First-principles data

Crystal & Symmetry & System & Method & Result \\
\hline
VMn$_{2}$As & Fm-3m & Ge atom occupying an As lattice site, 1 out of 8 & r2SCAN meta-GGA & cell length a 5.682 Å; mean dopant-site bond length (CN = 8) 2.474 Å; relative variation of the volume per atom 0.199 % \\
ZnAu$_{2}$F$_{8}$ & P2$_{1}$/c & - & HSE06 hybrid DFT & cell length a 5.565 Å; lattice constant b 5.881 Å; lattice parameter c 11.04 Å \\
Sn$_{4}$Ge$_{3}$Si$_{5}$ & P3m1 & As atom occupying a Si lattice site (site 5 of 5), 1 out of 15 & r2SCAN meta-GGA & cell length a 4.170 Å; lattice parameter c 20.44 Å; mean dopant-site bond length (CN = 4) 2.593 Å; relative variation of the volume per atom 0.774 % \\
Sc$_{7}$Si$_{2}$Te$_{2}$ & Imm2 & - & r2SCAN meta-GGA & cell length a 3.995 Å; lattice constant b 13.82 Å; lattice parameter c 8.820 Å \\
Ca$_{2}$Pd$_{6}$Ga & C2/m & - & r2SCAN meta-GGA & cell length a 9.735 Å; lattice constant b 5.670 Å; lattice parameter c 6.084 Å; volumetric mass density 8.060 g/cm³; average nearest-neighbour interatomic distance 2.585 Å; lattice parameter β (conventional cell) 104.7 ° \\
YAgSTe & C2/m & - & r2SCAN meta-GGA & cell length a 7.812 Å; lattice constant b 4.514 Å; lattice parameter c 11.97 Å; volumetric mass density 5.745 g/cm³; average nearest-neighbour interatomic distance 2.772 Å; average distance d$_{avg}$ from S to the 7 nearest atoms 2.982 Å \\
BaCeI$_{4}$ & C2/c & Sr atom occupying a Ba lattice site, 1 out of 4 & DFT (PBEsol) & cell length a 10.16 Å; lattice constant b 14.80 Å; lattice parameter c 7.304 Å; mean dopant-site bond length (CN = 8) 3.427 Å; relative variation of the volume per atom -1.248 % \\
NbMo$_{3}$Se$_{6}$Te$_{2}$ & P3m1 & I atom occupying a Te lattice site (site 1 of 2), 1 out of 8 & r²SCAN+rVV10 & cell length a 3.403 Å; lattice parameter c 26.54 Å; mean dopant-site bond length (CN = 3) 2.776 Å; relative variation of the volume per atom -0.111 % \\
Pt3In2 & P63/mmc & Ga substituting for In (site 2 of 3), 1 in 16 & r2SCAN meta-GGA & cell length a 5.608 Å; lattice parameter c 13.74 Å; mean dopant-site bond length (CN = 6) 2.636 Å; relative variation of the volume per atom -0.802 % \\
CdZnTe2 & R3m & Bi substituting for Cd, 1 in 7 & r2SCAN meta-GGA & cell length a 4.466 Å; lattice parameter c 22.59 Å; mean dopant-site bond length (CN = 4) 3.037 Å; relative variation of the volume per atom 2.226 % \\
MoNi$_{2}$Si$_{2}$ & P4/mbm & - & r2SCAN meta-GGA & cell length a 6.733 Å; lattice parameter c 2.611 Å; volumetric mass density 7.563 g/cm³; average nearest-neighbour interatomic distance 2.404 Å; shortest interatomic distance d$_{min}$ 2.364 Å \\
MoSi2-type Au2Al & I4/mmm & - & r2SCAN meta-GGA & cell length a 3.336 Å; lattice parameter c 8.827 Å \\
Hf$_{2}$TiCrN$_{4}$ & I-4m2 & Fe atom occupying a Cr lattice site, 1 out of 4 & r2SCAN meta-GGA & cell length a 4.408 Å; lattice parameter c 8.748 Å; mean dopant-site bond length (CN = 6) 2.243 Å; relative variation of the volume per atom -0.029 % \\
YSi2 & P6/mmm & Ca substituting for Y, 1 in 8 & r2SCAN meta-GGA & cell length a 4.075 Å; lattice parameter c 4.013 Å; mean dopant-site bond length (CN = 12) 3.105 Å; relative variation of the volume per atom 0.520 % \\
Y$_{8}$CGe$_{3}$Te$_{4}$ & R-3m & - & r2SCAN meta-GGA & cell length a 8.312 Å; lattice parameter c 21.20 Å \\
Y2GeAs & Cmcm & - & r2SCAN meta-GGA & cell length a 4.206 Å; lattice constant b 22.54 Å; lattice parameter c 4.030 Å; volumetric mass density 5.657 g/cm³; average nearest-neighbour interatomic distance 2.801 Å; shortest interatomic distance d$_{min}$ 2.779 Å \\